Relaxed structures from a DFT study of a free-standing (101) film of 6 cation layers cut from anatase (I41/amd) TiO2; 2×1 cell, bare, doped with 1 Ge for Ti per 39 Å² cell

They can include metastable forms, forms that only their symmetry keeps from distorting, and reference structures, such as a clean host or a free molecule. Many lattices were held, and may come from another functional. Learned potentials proposed many of the starting structures, and made any amorphous part.

A film (1 Ge, 48 O and 23 Ti atoms), relaxed in r2SCAN+rVV10:
72
Lattice="7.5494 0 0 1.8873 5.1251 0 0 0 33.8" pbc="T T F"
O 3.772 3.187 7.001
O 7.546 3.187 7.001
O 3.772 0.171 7.653
O 7.546 0.172 7.652
Ti 3.772 4.785 7.868
Ti 7.546 4.786 7.868
O 1.884 1.624 8.405
O 5.659 1.624 8.405
Ti 3.772 2.008 8.416
Ti 7.547 2.008 8.414
O 3.772 3.846 9.373
O 7.546 3.846 9.372
O 3.772 1.597 10.456
O 7.547 1.597 10.455
Ti 3.772 3.345 11.304
Ti 7.546 3.347 11.302
O 1.885 3.751 11.382
O 5.659 3.751 11.383
O 1.885 0.12 11.929
O 5.659 0.12 11.929
Ti 3.772 0.492 12.017
Ti 7.547 0.492 12.013
O 3.772 2.3 12.842
O 7.546 2.3 12.84
O 3.772 0.108 13.973
O 7.547 0.108 13.971
Ti 3.773 1.903 14.771
Ti 7.546 1.908 14.767
O 1.885 2.293 14.873
O 5.659 2.293 14.875
O 3.772 3.778 15.434
O 7.547 3.777 15.433
Ti 1.886 4.155 15.537
Ti 5.659 4.155 15.548
O 3.773 0.844 16.335
O 7.546 0.845 16.333
O 1.884 3.784 17.471
O 5.66 3.783 17.479
Ti 3.773 0.466 18.271
Ti 7.544 0.478 18.26
O 5.659 0.848 18.379
O 1.884 0.851 18.372
O 3.772 2.334 18.935
O 7.546 2.334 18.934
Ti 1.886 2.72 19.028
Ti 5.657 2.72 19.055
O 1.885 4.521 19.833
O 5.656 4.521 19.841
O 1.885 2.332 20.961
O 5.658 2.334 20.977
Ti 1.888 4.146 21.773
Ti 5.653 4.112 21.801
O 3.771 4.502 21.883
O 7.544 4.496 21.889
O 3.763 0.875 22.407
O 7.552 0.879 22.396
Ti 5.652 1.247 22.528
Ti 1.888 1.283 22.486
O 1.894 3.038 23.35
O 5.644 3.029 23.373
O 1.88 0.826 24.436
O 5.666 0.81 24.4
Ti 5.63 2.608 25.384
Ti 1.92 2.664 25.356
O 7.546 3.136 25.445
O 3.766 3.059 25.468
Ge 7.534 4.928 25.878
Ti 3.773 5.038 25.953
O 1.855 4.528 26.085
O 5.683 4.509 26.108
O 5.658 1.385 26.747
O 1.878 1.502 26.799

A film (1 Ge, 48 O and 23 Ti atoms), relaxed in r2SCAN+rVV10:
72
Lattice="7.5494 0 0 1.8873 5.1251 0 0 0 33.8" pbc="T T F"
O 3.782 3.176 6.996
O 7.556 3.175 6.997
O 3.782 0.161 7.648
O 7.556 0.161 7.649
Ti 3.781 4.774 7.861
Ti 7.556 4.774 7.862
O 1.894 1.613 8.4
O 5.669 1.613 8.4
Ti 3.782 1.996 8.411
Ti 7.557 1.996 8.413
O 3.78 3.837 9.366
O 7.557 3.837 9.367
O 3.781 1.591 10.451
O 7.556 1.591 10.455
Ti 3.78 3.341 11.296
Ti 7.556 3.338 11.297
O 1.893 3.745 11.379
O 5.668 3.746 11.376
O 1.893 0.114 11.927
O 5.668 0.114 11.928
Ti 3.781 0.485 12.011
Ti 7.555 0.484 12.021
O 3.781 2.297 12.835
O 7.555 2.297 12.839
O 3.78 0.107 13.967
O 7.555 0.108 13.975
Ti 3.78 1.911 14.76
Ti 7.555 1.903 14.763
O 1.892 2.295 14.872
O 5.668 2.294 14.871
O 3.78 3.776 15.434
O 7.555 3.778 15.432
Ti 5.669 4.156 15.536
Ti 1.892 4.148 15.56
O 7.56 0.848 16.337
O 3.776 0.85 16.325
O 1.888 3.789 17.484
O 5.673 3.797 17.469
Ti 3.786 0.495 18.251
Ti 7.551 0.467 18.253
O 1.89 0.848 18.389
O 5.672 0.864 18.368
O 3.784 2.348 18.913
O 7.551 2.337 18.935
Ti 5.673 2.739 19.031
Ti 1.888 2.697 19.078
O 1.876 4.518 19.849
O 5.688 4.553 19.825
O 1.908 2.349 20.974
O 5.651 2.4 20.961
Ti 1.881 4.203 21.764
Ti 5.684 4.219 21.77
O 7.556 4.602 21.89
O 3.781 4.656 21.877
O 3.764 0.965 22.424
O 7.573 0.955 22.43
Ge 1.893 1.311 22.507
Ti 5.666 1.378 22.509
O 1.891 3.015 23.304
O 5.672 3.109 23.341
O 1.902 0.821 24.346
O 5.658 0.854 24.433
Ti 1.889 2.687 25.33
Ti 5.672 2.675 25.39
O 3.785 3.054 25.378
O 7.551 3.065 25.388
Ti 3.785 5.014 25.863
Ti 7.551 5.028 25.926
O 1.897 4.516 26.083
O 5.665 4.518 26.129
O 1.886 1.486 26.724
O 5.678 1.494 26.804

A film (1 Ge, 48 O and 23 Ti atoms), relaxed in r2SCAN+rVV10:
72
Lattice="7.5494 0 0 1.8873 5.1251 0 0 0 33.8" pbc="T T F"
O 3.77 3.2 7.01
O 7.545 3.2 7.009
O 3.77 0.185 7.661
O 7.545 0.185 7.661
Ti 3.77 4.799 7.878
Ti 7.544 4.799 7.876
O 1.883 1.637 8.414
O 5.657 1.637 8.413
Ti 3.77 2.022 8.423
Ti 7.545 2.021 8.422
O 3.77 3.858 9.382
O 7.544 3.859 9.38
O 3.77 1.61 10.466
O 7.545 1.611 10.463
Ti 3.771 3.358 11.316
Ti 7.543 3.36 11.312
O 1.882 3.764 11.391
O 5.657 3.764 11.392
O 1.883 0.133 11.939
O 5.656 0.133 11.939
Ti 3.77 0.508 12.024
Ti 7.545 0.506 12.02
O 7.541 2.313 12.849
O 3.771 2.311 12.853
O 3.768 0.118 13.986
O 7.545 0.12 13.975
Ti 3.773 1.916 14.79
Ti 7.539 1.919 14.777
O 1.881 2.304 14.881
O 5.656 2.307 14.887
O 3.772 3.79 15.449
O 7.541 3.789 15.443
Ti 1.881 4.165 15.538
Ti 5.657 4.179 15.555
O 3.778 0.854 16.349
O 7.534 0.852 16.338
O 1.878 3.784 17.465
O 5.66 3.8 17.511
Ti 3.763 0.469 18.308
Ti 7.549 0.47 18.266
O 1.879 0.847 18.366
O 5.659 0.855 18.405
O 3.767 2.338 18.936
O 7.546 2.334 18.93
Ti 1.879 2.723 19.024
Ti 5.658 2.707 19.042
O 1.887 4.506 19.821
O 5.651 4.546 19.88
O 1.878 2.303 20.954
O 5.659 2.407 20.989
Ti 1.887 4.091 21.773
Ge 5.656 4.134 21.765
O 7.523 4.477 21.847
O 3.789 4.465 21.854
O 3.769 0.79 22.389
O 7.543 0.832 22.378
Ti 1.874 1.245 22.49
Ti 5.663 1.253 22.493
O 1.897 3.005 23.332
O 5.644 3.053 23.321
O 1.857 0.797 24.422
O 5.68 0.838 24.394
Ti 5.662 2.694 25.327
Ti 1.877 2.654 25.375
O 3.764 3.047 25.396
O 7.55 3.056 25.372
Ti 3.761 5 25.933
Ti 7.552 5.031 25.917
O 1.875 4.494 26.147
O 5.663 4.512 26.108
O 1.879 1.48 26.791
O 5.66 1.498 26.76

A film (1 Ge, 48 O and 23 Ti atoms), relaxed in r2SCAN+rVV10:
72
Lattice="7.5494 0 0 1.8873 5.1251 0 0 0 33.8" pbc="T T F"
O 3.789 3.18 7.015
O 7.563 3.182 7.011
O 3.788 0.167 7.665
O 7.563 0.167 7.662
Ti 3.788 4.78 7.878
Ti 7.562 4.781 7.875
O 1.901 1.619 8.417
O 5.675 1.619 8.416
Ti 3.788 2.002 8.432
Ti 7.563 2.002 8.425
O 3.787 3.843 9.384
O 7.563 3.843 9.381
O 3.788 1.596 10.473
O 7.561 1.595 10.464
Ti 3.787 3.339 11.311
Ti 7.561 3.348 11.309
O 1.901 3.748 11.393
O 5.673 3.75 11.395
O 1.899 0.12 11.94
O 5.674 0.117 11.943
Ti 3.785 0.483 12.045
Ti 7.564 0.491 12.023
O 7.558 2.303 12.846
O 3.791 2.302 12.859
O 3.78 0.11 13.992
O 7.567 0.117 13.98
Ti 3.781 1.896 14.771
Ti 7.567 1.923 14.77
O 1.904 2.301 14.884
O 5.67 2.286 14.901
O 3.783 3.776 15.449
O 7.565 3.786 15.425
Ti 1.904 4.17 15.547
Ti 5.669 4.127 15.591
O 7.577 0.872 16.337
O 3.774 0.833 16.36
O 1.882 3.847 17.48
O 5.688 3.791 17.492
Ti 3.778 0.535 18.26
Ti 7.572 0.544 18.263
O 1.9 0.934 18.397
O 5.674 0.982 18.398
O 3.805 2.403 18.948
O 7.544 2.415 18.943
Ti 1.895 2.803 19.048
Ge 5.674 2.754 19.049
O 5.669 4.485 19.798
O 1.905 4.583 19.837
O 5.682 2.338 20.902
O 1.891 2.38 20.969
Ti 1.901 4.173 21.795
Ti 5.672 4.185 21.765
O 3.785 4.546 21.868
O 7.564 4.542 21.861
O 3.784 0.912 22.374
O 7.564 0.917 22.423
Ti 5.678 1.32 22.45
Ti 1.895 1.319 22.491
O 1.905 3.067 23.349
O 5.67 3.054 23.296
O 1.917 0.813 24.417
O 5.658 0.815 24.4
Ti 5.673 2.64 25.36
Ti 1.902 2.652 25.377
O 3.79 3.033 25.383
O 7.56 3.032 25.368
Ti 3.793 4.997 25.919
Ti 7.558 4.994 25.9
O 1.899 4.487 26.123
O 5.676 4.484 26.126
O 1.896 1.468 26.789
O 5.679 1.468 26.772
